Simulation summary

We ran LDA on epsilon-FeSi (P213) and found that its calculated HOMO-LUMO energy gap ΔEHL is 0.146 eV.

When a neutral Cu-on-Li antisite (site 2 of 2) in Li2CuMoWO8 (P1) (26-atom cell) is calculated with HSE03, the calculated HOMO-LUMO energy gap ΔEHL is 0.000 eV, the total spin magnetic moment of the cell is 2 Bohr magnetons and the maximum local spin moment is 0.623 Bohr magnetons.

When a manganese-on-germanium substitution (MnGe) (site 4 of 4) in ordered Si0.125Ge0.875 (Cmm2) (biaxial ε∥ = -1% on (110), doping level 1/28) is calculated with PBEsol, the calculated HOMO-LUMO energy gap ΔEHL is 0.000 eV.

When a neutral tellurium vacancy (VTe) (site 1 of 5) in BiSb3STe5 (Cm) (30-atom supercell) is calculated with PBE+D3, the calculated HOMO-LUMO energy gap ΔEHL is 0.132 eV.

When a phosphorus-on-arsenic substitution (PAs) (site 1 of 5) in In3Ga3As5Sb (P3m1) (1 in every 20 substituted) is calculated with PBEsol, the calculated HOMO-LUMO energy gap ΔEHL is 0.000 eV.

We ran PBEsol on a neutral silicon vacancy (VSi) (4-fold site) in Si8C5Ge3 (P-4) (32-atom supercell) and found that its calculated HOMO-LUMO energy gap ΔEHL is 0.000 eV.

When substitutional bismuth (BiSi) in 2H-Si (1 in every 36 substituted) is calculated with LDA, the calculated HOMO-LUMO energy gap ΔEHL is 0.000 eV.

When Ga substituting for Al (site 1 of 4) in In2Al2AsSb3 (Pm) (1 in 8) is calculated with PBE+D3, the calculated HOMO-LUMO energy gap ΔEHL is 0.000 eV.

When a selenium-on-arsenic substitution (SeAs) (next to 1 Al, 1 Ga and 2 In) in ordered In0.25Ga0.5Al0.25As (Pm) (dopant: Se, 25%) is calculated with PBEsol, the calculated HOMO-LUMO energy gap ΔEHL is 0.000 eV.

When Ge substituting for As (site 1 of 4) in Ga3As2Bi (Cm) (12.5% Ge) is calculated with PBE, the calculated HOMO-LUMO energy gap ΔEHL is 0.000 eV.

We ran PBE+D3(BJ) on Bi substituting for Sn (site 2 of 2) in TiSn3Se8 (P-3m1) (1 in 9) and found that its calculated HOMO-LUMO energy gap ΔEHL is 0.000 eV.

We ran LDA on Ga substituting for Ge in alpha-GeTe (R3m) (1 in 16) and found that its calculated HOMO-LUMO energy gap ΔEHL is 0.000 eV.